{"compound": "ordered Ba0.75Sr0.25Sn2", "space_group": "No. 31", "method": "PBEsol", "volume per atom [Å³ per atom]": 33}
{"compound": "PtPd2Cd", "space_group": "No. 123", "method": "PET-MAD-S 1.6 (machine-learned potential)", "volume per atom [Å³ per atom]": 16}
{"compound": "Ca2BiBr", "space_group": "No. 166", "method": "SOGGA11", "volume per atom [Å³ per atom]": 37}
{"compound": "NbBSe", "space_group": "R-3m", "system": "+0.75% uniaxial strain along [1-100]", "method": "r2SCAN+rVV10", "volume per atom [Å³ per atom]": 15}